Calculated properties

Formula & Space group & Case & Functional & Remark & Result & observed \\
\hline
trigonal Ba$_3$CrFe$_3$O$_{18}$W$_3$ & P3 & - & r2SCAN+U & - & energy of formation -2.3 eV/atom & - \\
orthorhombic BO (boron monoxide) & Pnnm & - & derived from diffusion Monte Carlo on cohesion (with LDA's fixed nodes) and from the RPA on formation and cohesion (on r2SCAN's orbitals) & - & shortfall of the RPA's cohesive energy 0.35 eV per atom & - \\
CoMnO2(BO3) & C2 & - & r2SCAN+U & - & density 5.05 g/cm³; energy above competing phases 35 meV/atom & - \\
Al3C & P-3 & - & DFT (r2SCAN) & - & volume 14 Å³/atom & - \\
orthorhombic BiCrTi$_5$V & Pmm2 & - & DFT-PBEsol & - & energy of formation 0.0 eV/atom & - \\
triclinic Cu$_2$MoO$_5$ & P$\bar{1}$ & - & r2SCAN+U & not an altermagnet & spin polarisation of a current along its best direction 0.00 %; largest altermagnetic splitting 0.00 eV; mean altermagnetic splitting 0.000 eV & - \\
monoclinic BaI$_6$MgNa$_2$ & Pc & - & DFT (r2SCAN) & - & net moment 0.0 μB/atom & - \\
monoclinic CsMgCl$_3$·6H$_2$O & C2/c & - & DFT (r2SCAN) & - & energy of formation -1.3 eV/atom & - \\
orthorhombic GaSi$_2$Zr & Pmma & - & DFT (r2SCAN) & - & energy of formation -0.4 eV/atom & - \\
triclinic C$_2$Cu$_5$S & P1 & - & DFT (r2SCAN) & - & volume 13 Å³/atom & - \\
rhombohedral Ga$_2$P$_2$PaTh$_2$ & R$\bar{3}$m & - & DFT (r2SCAN) & the magnetic order is undecided & largest atomic moment 0.18 μB; magnetisation 0.00 T; size of the spin polarisation at Fermi level 0.00 %; lead of parallel spins over the best other order -1 meV per magnetic atom & - \\
triclinic Ba$_6$Lu$_4$O$_{16}$ & P$\bar{1}$ & - & DFT (r2SCAN) & - & density 6.88 g/cm³; cohesive energy 5.70 eV/atom & - \\
trigonal CrP$_4$Sn$_3$ & P$\bar{3}$ & - & r2SCAN+rVV10 & - & volume 23 Å³/atom & - \\
tetragonal F$_6$NO$_5$PZr$_2$ & I4$_1$md & start: HSE06 & G0W0@HSE06 & - & least direct gap by G0W0 from HSE06 6.39 eV; excess of the least direct gap over the band gap by G0W0 from HSE06 0.00 eV & - \\
MnCrTe2 & P2/c & - & r2SCAN+rVV10 & - & net moment 0.0 μB/atom & - \\
AcMnN2 & C2 & - & DFT (r2SCAN) & - & density 8.08 g/cm³; energy above competing phases -53 meV/atom; cohesive energy 5.14 eV/atom & - \\
orthorhombic As$_3$Fe$_2$Ta & Pnma & - & r2SCAN+rVV10 & - & largest atomic moment 2.59 μB; magnetisation 0.62 T; size of the spin polarisation at Fermi level 36 %; lead of parallel spins over the best other order 11 meV per magnetic atom & - \\
rhombohedral BeSiN$_2$ (beryllium silicon nitride) & R$\bar{3}$m & - & hybrid DFT (HSE06) & - & calculated band gap 5.5 eV & - \\
tetragonal O$_6$Ru$_2$Ti & P4$_2$/mnm & - & DFT (r2SCAN) & - & net moment 0.0 μB/atom & - \\
orthorhombic Al$_2$O$_5$Si & Cmc2$_1$ & (100)-oriented surface & DFT (r2SCAN) & - & ionization energy 8.9 eV & - \\
LiFeP2O7 & P-1 & (100) surface & r2SCAN+U & may be polar & surface energy 0.4 J/m2 & - \\
Mn2Pd2GaGe & P-3m1 & - & DFT (r2SCAN) & - & net moment 1.3 μB/atom & - \\
CuV2S4 & Fd-3m & - & r2SCAN+rVV10 & - & density 4.12 g/cm³; energy above competing phases 13 meV/atom; cohesive energy 4.77 eV/atom; states at Fermi level 0.52 per eV per atom & density 4.12 g/cm³ (spinel, X-ray density) \\
monoclinic HfMoO$_5$ & P2$_1$/c & - & r2SCAN+rVV10 & - & density 6.96 g/cm³; energy above competing phases 44 meV/atom; cohesive energy 6.66 eV/atom & - \\